Calculated properties

Crystal & Symmetry & Case & Functional & Remark & Result \\
\hline
hexagonal La$_{2}$O$_{3}$ & P$\bar{3}$m1, No. 164 & Sc substituting for La, in its lowest form at each charge & r²SCAN & the supercell may bias an open shell's anisotropy; not checked against measurements & ∂E^f/∂ε$_{biax}$, (001) plane, tensile ε > 0, q = +1, E$_{F}$ = VBM 122 meV/%; strain sensitivity of the defect formation energy under [100] uniaxial tensile stress, signed minimum over orientations (q = +1, Fermi level at VBM) 18 meV/%; upper limit over orientations of the formation energy vs. tensile strain slope, uniaxial stress along [100], charge +1, Fermi energy at the valence band edge 26 meV/% \\
bixbyite In2O3 & Ia-3 & Si on In's site next to interstitial O, in its lowest form at each charge & HSE06 & the supercell may bias an open shell's anisotropy; not checked against measurements & min. slope of formation energy vs. (001) biaxial tensile strain across orientational variants of the defect, q = +2, E$_{F}$ = VBM -2 meV/%; upper bound over defect orientations of the formation energy change per unit tensile biaxial strain in the (001) plane, charge +2, Fermi level at VBM 65 meV/%; strain sensitivity of the defect formation energy under [110] uniaxial tensile stress, signed minimum over orientations (q = +2, Fermi level at VBM) -88 meV/%; upper limit over orientations of the formation energy vs. tensile strain slope, uniaxial stress along [110], charge +2, Fermi energy at the valence band edge 98 meV/% \\
MgO & Fm-3m & Mn on Mg's site, in its lowest form at each charge & HSE06 & the supercell may bias an open shell's anisotropy; not checked against measurements & min. slope of formation energy vs. (001) biaxial tensile strain across orientational variants of the defect, q = +1, E$_{F}$ = VBM -39 meV/%; upper bound over defect orientations of the formation energy change per unit tensile biaxial strain in the (001) plane, charge +1, Fermi level at VBM 53 meV/%; strain sensitivity of the defect formation energy under [110] uniaxial tensile stress, signed minimum over orientations (q = +1, Fermi level at VBM) -19 meV/%; upper limit over orientations of the formation energy vs. tensile strain slope, uniaxial stress along [110], charge +1, Fermi energy at the valence band edge 25 meV/% \\
monoclinic HfO$_{2}$ & - & Cr substituting for Hf, in its lowest form at each charge & r²SCAN & the supercell may bias an open shell's anisotropy; not checked against measurements & ∂E^f/∂ε$_{biax}$, (001) plane, tensile ε > 0, q = -1, E$_{F}$ = VBM 76 meV/%; formation energy change per unit tensile strain under [100] uniaxial stress, q = -1, E$_{F}$ at the valence band maximum -31 meV/% \\